Computed values

crystal; space group; system; method; remark; result
nitrogen vacancy near the Si₄O₅N₂/Si(001) interface; -; distance to interface 1 = 4.1 Å, in a-Si₄O₅N₂, Si coordination number 3; DFT-HSE06; "one site in one model; a metastable level; the defect moves or rebonds away from this site; includes a wider rearrangement of the stack; this method missed its lab check"; "thermodynamic charge-state transition energy (+1/0) from the top of the silicon valence band 1.01 eV; depth of the (+1/0) transition level below the Si conduction band edge 0.12 eV; thermodynamic transition level ε(+1/0) relative to the valence band maximum of amorphous Si₄O₅N₂ 3.37 eV; Ec − E(+1/0), amorphous Si₄O₅N₂ 2.63 eV"
amorphous La2O3 on amorphous SiO2; -; "O atom (bonded to 2 Si at 1.67 Å and 1 La at 2.76 Å; 2.5 Å into the amorphous SiO2 from the interface) in a stack"; r²SCAN ΔSCF on HSE06 geometries; "atoms' shifts narrowly missed their lab check; one small model of the interface; includes this model's interface dipole"; oxygen 1s binding energy minus its average over the interior of the amorphous La₂O₃ layer 4.29 eV
Ni_5 cluster on monolayer MoS₂; -; lowest-lying isomer found, unreacted with the support; rev-vdW-DF2; the same calculation in r2SCAN+rVV10 missed its lab check; "average adatom–adatom binding energy per atom of the cluster, isolated-adatom reference (positive = attractive) 0.12 eV; dissociation energy for loss of one atom as an isolated adatom 0.21 eV; energy per atom above the bulk-metal reference 1.33 eV; fragmentation energy into adsorbed clusters of 3 and 2 atoms 0.27 eV"
H/Si(110) (H-capped everywhere but the reacting site); -; band of the Si-H stretch of SiH bonded to three Si (one mode per cell) at the reacting site before the step SiH3CH3(g) → SiH2CH3* + H* (at two bonded surface atoms (bare Si and bare Si)), computational cell 1.3 nm² in area; DFT-PBEsol; "not checked against measurements; rough, from few k-points"; total in-plane IR intensity per cell (both components added) 54 km/mol
F/a-Al₂O₃ at 7.2 F atoms nm⁻²; -; "Cl atom (bonded to Ti; Cl-Ti 2.17 Å) of intact adsorbed TiCl4, adsorption density 0.90 nm⁻²"; r²SCAN ΔSCF on r²SCAN+rVV10 geometries; "not checked against measurements; one small patch, and a learned potential made the glass; the surface is metastable, as it has a lower form; partly dissociated, with a bond stretched by over 18%; a bond of the surface opens"; "ΔBE(Cl 2p3/2) vs. Cl bonded to Ti in TiCl₄(g) -0.83 eV; Cl 2p3/2 CLS in the initial-state approximation, relative to Cl bonded to Ti in isolated TiCl₄ molecules 0.00 eV; Cl 2p3/2 BE shift due to final-state effects, referenced to Cl bound to Ti in TiCl₄ vapor -0.83 eV"
the reaction IrH(CO)4(g) + 9/4 O2(g) → Ir(s) + 4 CO2(g) + 1/2 H2O(g); -; -; optB88-vdW//rev-vdW-DF2; this method missed its lab check, putting depositions too far uphill; "ΔEel for the reaction -11.28 eV; reaction free energy at 200 °C with each gas at 1 bar -11.48 eV; reaction free energy at 300 °C with each gas at 1 bar -11.55 eV; reaction free energy at 400 °C with each gas at 1 bar -11.63 eV"
interstitial H near the a-HfO₂/a-SiO₂ interface; -; 4.0 Å from interface 2 in a-HfO₂, bonded to 1 O for q = +1 and to 3 Hf for q = -1, EF at the VBM of a-HfO₂, relative to H₂ molecules; HISS; "one site in one model; the H stays a proton, with its electrons on the stack's own atoms; not converged with the cell's size; not checked against measurements"; defect formation energy in charge state 0 1.72 eV
beta-Ga₂O₃; C2/m; nickel-on-gallium substitution (NiGa), at the Ga site with 6 O neighbors (average distance 2.00 Å), spin moment 0 μB in the +1 charge state and 1 μB in the 0 charge state; DFT-HSE06; -; "ΔQ (+1/0) 1.82 amu^½ Å; maximum ionic displacement between the +1 and 0 charge states 0.19 angstrom"
gaseous IrBr(CO)3⁻; -; doublet, anion of: bromotricarbonyliridium; ωB97X-D3(BJ); -; "E_ZPE 0.679 eV; harmonic wavenumber of the lowest-frequency vibration 18 cm⁻¹; highest harmonic vibrational frequency 2095 cm⁻¹"
YPt₂Si; Pnma; r2SCAN-relaxed structure, c < b < a; LAK; -; ballistic-limit conductance per cross-sectional area, current crossing the (111) plane 0.317 ×10¹⁵ S/m²
the gas-phase dissociation InCl3(NMe3) → InCl3 + NMe3; -; -; B2GP-PLYP-D3(BJ)//ωB97X-D3(BJ); not checked against measurements; D_0 1.68 eV
aqueous cleavage of the Si-As bond of SiH2(OH)-AsH2 (a cluster model of arsenic-doped silicon) by HF; -; extra explicit waters: 3, etchant: 1 M, mechanism: associative; r²SCAN-D4/SMD//B3LYP-D4; "this method missed its lab check; the change with temperature is unreliable"; log10 of the Eyring rate constant per bond (s⁻¹) at 80 °C and 1 M etchant 4.2
intermediate of the gas-phase oxidative addition Ru(dmbd)(CO)2 + HCl → RuH(dmbd)Cl(CO)2; -; "singlet, with both the old and the new bonds; dmbd: 2,3-dimethylbutadiene"; ωB97X-D3(BJ); -; "entropy minus the summed entropies of the isolated reactants, all at 1 bar and 298 K -140.7 J/(mol K); net Hirshfeld charge on the first reactant moiety -0.02 e"
Pd2As; P-62m; r2SCAN structure; r²SCAN + Boltzmann transport with a constant mean free path; "this method missed its lab check; the bands' parts of the mean Hall coefficient nearly cancel, so unequal scattering could change even its sign"; "Hall carrier concentration nH at 295 K (from the magnitude of the mean RH) 29.0 ×10²² cm⁻³; Hall mobility per nm of mean free path at 295 K 0.148 cm² V⁻¹ s⁻¹"
interstitial H near the a-HfO₂/a-InGaZnO₄ interface; -; d = 1.8 Å from interface 1 into a-HfO₂, bonding: 1 O (q = +1), 1 In + 1 Zn (q = -1); DFT-HSE06; "one site in one model; shallow levels aren't counted"; stable charge q between the valence and conduction band edges of a-InGaZnO₄ 1 e
aqueous [Ge(C₆H₄O₂)(OH)₃]⁻ ion; -; "trigonal bipyramidal, singlet, ligand bound by 2 phenolic O; ligand, in any protonation state: catecholate"; ωB97M-V/SMD//B3LYP-D4 with no outer waters; -; "lowest Wiberg bond order from Ge to the ligand's phenolic O 0.50; highest Wiberg bond order from Ge to the ligand's phenolic O 0.60; Ge–OH Wiberg bond index (min) 0.64; Ge–OH Wiberg bond order (highest value) 0.71"
wurtzite GaN with Mg on 4.17% of the cation sites and O on 4.17% of the anion sites; -; stress-free, one quasi-random Ga46Mg2N46O2 cell, single domain; r²SCAN+rVV10; not checked against measurements; "33 component of the piezoelectric stress tensor e 0.84 C/m2; 31 component of the piezoelectric stress tensor e -0.46 C/m2; 15 component of the piezoelectric stress tensor e -0.32 C/m2; effective piezoelectric stress coefficient e31,f of a clamped film -0.67 C/m2"
TiIrSi; Pnma; crystal structure from r2SCAN, cell edges b, a, c in order of increasing length; DFT-PBEsol; -; Fermi velocity averaged over the Fermi surface 2.12 ×10⁵ m/s
free-standing (100) slab of tetragonal (P42/nmc) ZrO₂ with 8 cation layers; -; indexed with a = 3.6 Å, b = 3.6 Å, c = 5.2 Å, 1 × (O → 2 F) per 37 Å² surface cell on each side; r²SCAN+rVV10; "the same calculation in HSE06 missed its lab check; it may have no barrier to the lower form; only metastable; the k-mesh can miss a band edge"; average bulk-referenced IP of the two surfaces 8.29 eV
OH-covered a-InGaZnO₄ with 6.9 OH nm⁻²; -; "reaction O-H* + O-MoF5* → (O)2MoF4* + HF (later ligand exchange; following O-H* + MoF6 → O-MoF5* + HF; the grafted Mo is bonded to one O and one OH of the surface), slab model with a 1.16 nm² lateral cell"; r²SCAN+rVV10; one patch of a glass that a learned potential made; "ZPVE correction to the activation barrier -0.13 eV; ZPE(separated products) − ZPE(initial state) -0.12 eV"
clean bixbyite In₂O₃(111) surface; -; reacted acetylacetone (enol) (split into C5H7O2 (on In) and H (on O)), adsorption density 0.56 nm⁻²; r²SCAN on r²SCAN+rVV10 geometries; other products may be lower; adsorbate-induced vacuum level shift relative to the adsorbate-free surface -0.59 eV
GeSi3; P-4m2; Pd on Ge's site, an ordered alloy; DD-RSH-CAM; "less sure for a partly filled d or f shell; a charge may not be stable; this method missed its lab check"; "trap level Et − Ev (0/-) 0.84 eV; trap depth Ec − Et (0/-) 0.05 eV"
adsorbed COS on bare Co(0001); -; coverage 1.19 per nm², reacted: split into CO (on Co) and S (on Co), 1 S-C bond opened; vdW-DF2; "the same calculation in r2SCAN+rVV10 missed its lab check; other products may be lower"; energy of reactive adsorption from the gas phase, negative for exothermic adsorption -2.19 eV
reaction of H₃PO₄ with SiF₃–OSi(OH)₃ (model compound for SiO₂) that cleaves the Si–O linkage in aqueous solution; -; extra explicit waters: 3, etchant: 1 M, mechanism: associative; r²SCAN-D4/SMD//B3LYP-D4; this method missed its lab check; "maximum Gibbs energy rise from the reactants or any minimum to a later transition state at 25 °C 34.1 kJ/mol; log10 of the Eyring rate constant per bond (s⁻¹) at 25 °C and 1 M etchant 6.8"
bare W(110) slab; -; "reaction C2H3O2* + NH3 → AcOH + NH2* at a full inhibitor layer of acetic acid (bound by AcOH → C2H3O2* + ½ H2; 7.4 per nm²), 1.48 nm² of surface per supercell"; r²SCAN+rVV10; -; "H–O separation at the saddle point for the bond that forms 0.98 angstrom; dTS(N–H) of the bond cleaved in the reaction 2.29 angstrom; O-W interatomic distance at the TS geometry (shorter of two bonds broken in the reaction) 2.10 angstrom; longer of the two scissile O–W bond lengths in the TS geometry 4.44 angstrom; lower limit of the transition-state imaginary frequency 309 cm⁻¹; zero-point correction to the activation energy measured from the separated reactants 0.07 eV"
interstitial H near the a-Al₂O₃/a-InGaZnO₄ interface; -; on the a-InGaZnO₄ side, 0.4 Å from interface 2, bonds: 1 O at charge +1, 1 In at charge -1; DFT-HSE06; "one site in one model; one charge is only metastable; the glass itself may hold the carrier; its depth differs with its charge; this method missed its lab check"; "thermodynamic transition level ε(+1/-1) relative to the valence band maximum of amorphous InGaZnO₄ 3.54 eV; Ec − E(+1/-1), amorphous InGaZnO₄ -0.92 eV; thermodynamic transition level ε(+1/-1) relative to the valence band maximum of amorphous Al₂O₃ 3.42 eV; Ec − E(+1/-1), amorphous Al₂O₃ 2.02 eV"
a-Si:H with C_H = 10 at.% (simulation cell: H₁₂Si₁₀₈); -; reaction Si-Si + H2 → Si-H + H-Si of one molecule with one Si-Si bond, at one 2.43 Å bond picked for a low product, with the attacked Si bonded to 4 Si, and the leaving Si to 4 Si at angles of 62°, 91° and 119° to the bond; r²SCAN on r²SCAN+rVV10 geometries; "barely checked against measurements; a learned potential made the glass; some cells of the glass have a lower form; probably about 0.2 eV too low, to judge by coupled cluster on molecules; the highest of 2 saddles; a higher saddle may lie on the way"; transition-state energy relative to the gas-phase molecule and pristine glass 1.46 eV
R3m-phase InGaZnO₄ doped on the O site at H/(H + O) = 6.25 at.% (3.1×10²¹ H atoms/cm³); -; crystal with Ga and Zn in separate layers, periodic array of neutral dopants, site beside 1 Ga and 3 Zn, at the undoped r2SCAN lattice, no spin-orbit coupling; LAK on r²SCAN geometries; not checked against measurements; "band velocity at the Fermi surface normalized to the undoped band's (corrected for the dopant array's band folding) 0.79; spectral weight of the band crossing EF after unfolding 73 %; H-projected weight of the band at EF 1.2 %; band weight on replaced host atom (undoped, at FS) 2.6 %"
bare anatase TiO₂(101) after bromine-for-oxygen substitution (3.4 O nm⁻² replaced, Br:O exchange ratio 2:1); -; periodic surface cell, 1.16 nm² in area; r²SCAN+rVV10; -; "mean Bader charge of added Br bonded to 2 Ti -0.52 e; mean Br-Ti bond distance for added Br coordinated to 2 Ti 2.594 angstrom"
gas-phase dissociation Hmmp⁺ → mmp⁺ (rearranged) + H; -; parent molecule: 1-methoxy-2-methyl-2-propanol, mmp: 1-methoxy-2-methyl-2-propoxyl radical; ωB97M-V//ωB97X-D3(BJ); not checked against measurements; dissociation energy at 0 K 1.22 eV
amorphous SiO₂ film surface with an areal OH density of 4.1/nm²; -; "reaction Mo(CO)6 → Mo(CO)5* + CO at a full inhibitor layer of acetic acid (bound by AcOH + OH* → C2H3O2* + H2O; 3.4 per nm²), lateral cell area 1.45 nm², under 10 Pa of gas"; transition-state theory on ωB97M-V//r²SCAN+rVV10; "not checked against measurements; one patch of a glass that a learned potential made; the slab has a lower form; with estimated vibrations"; log10(k/s⁻¹) from the adsorbed state at 250 °C -0.1
the gas-phase dissociative electron attachment e⁻ + SiH2FCl → SiH2Cl⁻ + F; -; -; PBE0-D3(BJ)//ωB97X-D3(BJ); not checked against measurements; minimum energy thermochemically required for the reaction at 0 K 4.57 eV